Computed values

Calculations on YAlWO6 (P-31c) with r2SCAN with spin–orbit coupling yield a VB spin splitting of 0.00 meV, a linear spin-splitting coefficient for holes of 0.00 eV Å, a spin splitting ΔCB of 0.00 meV and a k-linear conduction-band spin-splitting coefficient of 0.00 eV Å. With r2SCAN with spin–orbit coupling, we obtain for AuBiBaSe3 (P21/m, No. 11) a VB spin splitting of 0.00 meV, a linear spin-splitting coefficient for holes of 0.00 eV Å, a spin splitting ΔCB of 0.00 meV and a k-linear conduction-band spin-splitting coefficient of 0.00 eV Å. Calculations on TlBCl4 (P-421c) with r2SCAN with spin–orbit coupling yield a VB spin splitting of 11 meV and a spin splitting ΔCB of 150 meV. With r2SCAN with spin–orbit coupling, we obtain for ordered Rb0.5K2.5Bi (P3m1, No. 156) a VB spin splitting of 0.00 meV, a spin splitting ΔCB of 0.00 meV and a k-linear conduction-band spin-splitting coefficient of 0.15 eV Å.